First-principles data

Task: estimate the MACE-MPA-0 (machine-learned potential) result for monoclinic Al2Co (space group P2/m).
Answer: lowest optical phonon at the zone centre (negative if imaginary) 105.4 cm⁻¹

Task: estimate the MACE-MPA-0 (machine-learned potential) result for orthorhombic CGe4Si5 (space group Imm2).
Answer: lowest optical phonon at the zone centre (negative if imaginary) 73.38 cm⁻¹

Q: What does MACE-MPA-0+D3(BJ) (machine-learned potential) give for monoclinic ordered Mg0.5Cd0.5Cl2 (space group P2/c)?
A: The lowest optical phonon at the zone centre (negative if imaginary) is 41.74 cm⁻¹.

Q: What does GGA-PBEsol give for tetragonal ordered Ta0.5Nb0.5C (space group P4/mmm)?
A: The lowest optical phonon at the zone centre (negative if imaginary) is 181.1 cm⁻¹.

Task: estimate the PET-OMAD-S+D3(BJ) (machine-learned potential) result for HfSnS2Se2 (space group Pm).
Answer: lowest optical phonon at the zone centre (negative if imaginary) 53.11 cm⁻¹

Task: estimate the PET-OMAD-S (machine-learned potential) result for rhombohedral Cl4LaRb (space group R-3m).
Answer: lowest optical phonon at the zone centre (negative if imaginary) 74.77 cm⁻¹

Task: estimate the SevenNet-0 (machine-learned potential) result for PtNiCuAl2 (space group P3m1).
Answer: lowest optical phonon at the zone centre (negative if imaginary) 83.75 cm⁻¹

Q: What does MACE-MPA-0 (machine-learned potential) give for orthorhombic C3Ta2V (space group Immm)?
A: The lowest optical phonon at the zone centre (negative if imaginary) is 101.1 cm⁻¹.

Q: What does PBE+D3(BJ) give for trigonal BiI6Sb (space group P312)?
A: The lowest optical phonon at the zone centre (negative if imaginary) is 34.05 cm⁻¹.

Q: What does GGA-PBE give for trigonal ordered Sn0.5Si0.5C (space group P3m1)?
A: The lowest optical phonon at the zone centre (negative if imaginary) is 82.64 cm⁻¹ and the mean electronic relative permittivity is 8.440.

Q: What does rev-vdW-DF2 give for a 2D slab of hexagonal BN (space group P-6m2) (2L)?
A: The lowest optical phonon at the zone centre (negative if imaginary) is 31.74 cm⁻¹.

Task: estimate the GGA-PBEsol result for TaNbP2 (space group Pc).
Answer: lowest optical phonon at the zone centre (negative if imaginary) 137.3 cm⁻¹

Task: estimate the MACE-MPA-0 (machine-learned potential) result for rhombohedral CdP2Sn (space group R3m).
Answer: lowest optical phonon at the zone centre (negative if imaginary) 52.15 cm⁻¹

Q: What does GGA-PBE give for trigonal AlCdSi2Sr (space group P3m1)?
A: The lowest optical phonon at the zone centre (negative if imaginary) is 72.38 cm⁻¹.

Q: What does GGA-PBEsol give for monoclinic Hg2Mg2Te5Zn (space group Cm)?
A: The lowest optical phonon at the zone centre (negative if imaginary) is 23.57 cm⁻¹.

Task: estimate the revPBE+D3(BJ) result for trigonal ordered InSe0.5S0.5 (space group P-3m1).
Answer: lowest optical phonon at the zone centre (negative if imaginary) 23.05 cm⁻¹